## orthorhombic WRuCoCu (Pmmm)
PET-OMat-S (machine-learned potential) results
formation energy from the elements: 0.1 eV/atom

## orthorhombic Au3Al (Imm2)
RPA@r²SCAN results
remark: doubtful: it includes the strain energy of another functional's geometry
formation energy from the elements: -0.2 eV/atom

## orthorhombic Sr2Zn3HgAl4 (Amm2)
PBEsol results
formation energy from the elements: -0.3 eV/atom

## cubic SrCa3O4 (Pm-3m)
HSE06 results
formation energy from the elements: -2.9 eV/atom

## cubic TlRbSe (F-43m)
r²SCAN results
formation energy from the elements: -0.8 eV/atom

## orthorhombic BaTl2Te4 (Cccm)
r²SCAN results
formation energy from the elements: -0.7 eV/atom

## Ga2O3 (R3m)
r²SCAN+D3(BJ)-ATM results
formation energy from the elements: -2.0 eV/atom
expt.: Ga2O3 (monoclinic, C2/m): formation enthalpy -1089.1 kJ/mol (298 K)

## hexagonal CuIn (P6/mmm)
SOGGA results
formation energy from the elements: 0.0 eV/atom

## rhombohedral Hg4STe3 (R3m)
PET-OMat-S (machine-learned potential) results
formation energy from the elements: -0.1 eV/atom

## Al8As7Sb (P-4m2)
LDA results
formation energy from the elements: -0.4 eV/atom

## Zr2FeHg (P4/mmm)
PET-OMat-S (machine-learned potential) results
formation energy from the elements: -0.2 eV/atom

## AgPt3 (Pmmm)
vdW-DF-C09 results
formation energy from the elements: 0.0 eV/atom